Simulation summary

## BeSb2F12 (#1)
r2SCAN+rVV10 results
m*_h (13° off [1−10]): 11 m_e
m*_h (12° off [110]): 16 m_e

## Ba2NiIr3O12 (C2/m)
r2SCAN+U results
ρλ product along the least favorable axis: 59.0 ×10⁻¹⁶ Ω m²
degree of spin polarization of the current: -15 %

## HfRh5Zn2 (I4/mmm)
r²SCAN results
width of the hyperbolic region: 0.00 eV
mean ε2 over 800–2500 nm (interband only, no Drude term): 50

## Ca3Pd4In2 (C2/m)
r²SCAN results
ρλ product along the least favorable axis: 25.8 ×10⁻¹⁶ Ω m²

## Nb2VRu5 (#55)
r²SCAN results
DOS at E_F: 0.37 per eV per atom

## L-antimony(III) oxide fluoride
r2SCAN+rVV10 results
electron DOS effective mass: 1.5 m_e
effective density of states at the conduction band edge at 300 K: 4.5e+19 per cm³
CB1–CB2 separation: 0.00 eV
effective mass (holes): 1.1 m_e
hole DOS effective mass: 1.6 m_e
effective density of states in the valence band at 300 K: 5.1e+19 per cm³

## FeNi5Al6 (#65)
r²SCAN results
ρλ product along the least favorable axis: 10.7 ×10⁻¹⁶ Ω m²
degree of spin polarization of the current: 43 %

## GeP3 (Pmm2)
r²SCAN results
Ge-site V_zz: 5.31 ×10²¹ V/m²
Ge quadrupolar asymmetry parameter η_Q: 0.19
Ge quadrupolar coupling constant C_Q (absolute value): 25.2 MHz
highest nuclear quadrupole resonance frequency of germanium: 4.18 MHz

## SrNiRhSn2 (P4/nmm)
r²SCAN results
Sn 5p electron count per atom (filled states): 3.0
DOS-weighted average of E − E_F over occupied Sn 5p states: -2.89 eV

## Cs3GeF7 (P4/mbm)
r²SCAN results
bulk-to-shear modulus ratio: 2.39
longitudinal wave velocity: 2.99 km s⁻¹
transverse acoustic velocity: 1.55 km s⁻¹
average sound speed v_avg: 1.74 km s⁻¹
θ_Debye: 191 K
κ_ph,min: 0.46 W/m·K

## Sc3Co (#63)
r²SCAN results
magnetisation μ_0M: 0.019 T
spin polarisation P(E_F): 33 %

## La2Fe3CoSi4 (P-4m2)
r²SCAN results
volume: 16.9 Å³/atom

## YCuSe2 (#14)
r²SCAN results
m*_h (7° off [101]): 0.29 m_e
m*_h (10° off [10−1]): 1.2 m_e
hole effective mass along b: 1.5 m_e

## SiSe2 (I-42d)
r2SCAN+rVV10 results
conduction-band effective mass: 0.60 m_e

## V4GeC2P (#187)
r²SCAN results
bulk modulus B_0: 213 GPa

## C6H14N2O9 (#15)
r2SCAN+rVV10 results
electron DOS effective mass: 3.9 m_e
effective density of states at the conduction band edge at 300 K: 1.9e+20 per cm³
CB1–CB2 separation: 0.00 eV
effective mass (holes): 5.6 m_e
hole DOS effective mass: 13 m_e
effective density of states in the valence band at 300 K: 1.1e+21 per cm³